First-principles data

DFT (r2SCAN) gives the v_As[0] defect in lithium beryllium arsenide (LiBeAs) (space group P63mc) (72-atom cell, from the pure elements) a ΔE_f of 4.36 eV.
PET-OMat-S+D3(BJ) (machine-learned potential) predicts that the v_Li[0] defect in K2Li2SSe (space group P4mm) (24-atom cell, from the pure elements) has a ΔE_f of 2.92 eV.
mBEEF gives the P_Al[0] defect (site 2 of 3) in Al6P5Sb (space group C2) (36-atom cell, from the pure elements) (remark: doubtful: it includes the strain energy of another functional's geometry) a ΔE_f of 3.30 eV.
DFT-PBEsol gives the Nb_Ta[0] defect (next to 8 Ta) in intermetallic Ta8Nb (space group I4/mmm) (27-atom cell, Nb-rich) a ΔE_f of -0.03 eV.
DFT (r2SCAN) gives the C_i[0] defect in TaNb2SiC4 (space group P3m1) (32-atom cell, from the pure elements) a ΔE_f of 1.88 eV.
DFT-PBEsol predicts that a neutral Ga-on-Sc antisite (next to 2 Au and 5 Ga) in Sc4AuGa3 (space group Pmm2) (32-atom cell, from the pure elements) has a ΔE_f of 1.29 eV.
DFT (r2SCAN) predicts that a neutral Ti vacancy (5-fold site) in Zr5Ti5Ge6 (space group Amm2) (32-atom cell, from the pure elements) has a ΔE_f of 2.92 eV.
rVV10 gives the Va_Hf[0] defect (site 2 of 2) in hafnium zirconium vanadium selenide (Hf2ZrVSe8) (space group P2/m) (24-atom cell, from the pure elements) (remark: doubtful: this method may have relaxed the cell to another structure than the given one) a ΔE_f of 6.41 eV.
optB88-vdW gives the Sb_Te[0] defect (next to 2 Bi, 3 Li and 1 Sb) in Li2BiSbTe4 (space group P2/m) (32-atom cell, from the pure elements) (remark: doubtful: it includes the strain energy of another functional's geometry) a ΔE_f of 0.97 eV.
SevenNet-l3i5+D3(BJ) (machine-learned potential) gives the v_Zr[0] defect in ZrTeSe4 (space group C2/m) (36-atom cell, from the pure elements) (remark: doubtful: the cell, or its vacuum, may be too small for this result) a ΔE_f of 5.63 eV.
DFT-PBEsol predicts that the v_Pd[0] defect (14-fold site) in intermetallic Pd4Bi3 (space group I4/mmm) (35-atom cell, Pd-rich) has a ΔE_f of 0.43 eV.
r2SCAN+SOC predicts that a neutral P vacancy (site 2 of 3) in Nb8As3P5 (space group Cmm2) (32-atom cell, from the pure elements) (remark: doubtful: it includes the strain energy of another functional's geometry) has a ΔE_f of 4.49 eV.
hybrid DFT (HSE06) predicts that the C_i[0] defect in Ta4WC2N3 (space group P3m1) (40-atom cell, from the pure elements) (remark: doubtful: it includes the strain energy of another functional's geometry) has a ΔE_f of 5.42 eV.
DFT (r2SCAN) gives the v_Cu[0] defect in iron silver copper oxide (FeAg2CuO4) (space group P2/m) (32-atom cell, from the pure elements) a ΔE_f of 2.51 eV.
DFT-PBEsol gives the Sc_Pd[0] defect (site 3 of 5) in intermetallic ScPd12Sn3 (space group P4/mmm) (32-atom cell, from the pure elements) a ΔE_f of -0.49 eV.
PET-MAD-S 1.6 (machine-learned potential) gives the Ge_Sc[0] defect in scandium niobium germanide (ScNbGe) (space group I4/mmm) (30-atom cell, from the pure elements) a ΔE_f of 2.51 eV.